{"compound": "orthorhombic Cs2MgTe2", "space_group": "Cmc21", "method": "r2SCAN+rVV10, for one domain at 0 K", "abs(d_33) [pC/N]": 12.6}
{"compound": "monoclinic KFeSiO4", "space_group": "P21", "method": "r2SCAN+U+rVV10, for one domain at 0 K", "abs(d_33) [pC/N]": 0.0}
{"compound": "tetragonal KNa2PO4", "space_group": "P-421c", "method": "r2SCAN, for one domain at 0 K", "abs(d_33) [pC/N]": 0.0}
{"compound": "27R-carborundum", "method": "r2SCAN, for one domain at 0 K", "abs(d_33) [pC/N]": 0.2}
{"compound": "rhombohedral Na4LiAgAl2F12", "space_group": "R3", "method": "r2SCAN, for one domain at 0 K", "abs(d_33) [pC/N]": 25.8}
{"compound": "orthorhombic LiMg2FeO4", "space_group": "Pmn21", "method": "r2SCAN+U+rVV10, for one domain at 0 K", "abs(d_33) [pC/N]": 30.6}